{"compound": "orthorhombic YAu3", "space_group": "Cmcm, #63", "system": "(010) surface plane", "method": "r2SCAN", "work function Φ [eV]": 4.55}